Simulation summary

Ba2YAuO6 (space group P4/mmm) (P4/mmm order with 33% unlike pairs) was studied in r2SCAN, where its average volume per atom equals 15.4 Å³ per atom.